{"formula": "α-quartz SiO2(10-10) with 7.6 vicinal silanols per nm²", "case": "band of the Si-O stretch of OH bonded to Hf and Si (2 modes per cell) at the reacting site after the step O-H* + HfCl4 → O-HfCl3* + HCl, 1.3 nm² cell", "xc": "PBEsol", "remark": "not checked against measurements; the product may have lower forms", "surface-normal component of the infrared intensity per cell [km/mol]": 42}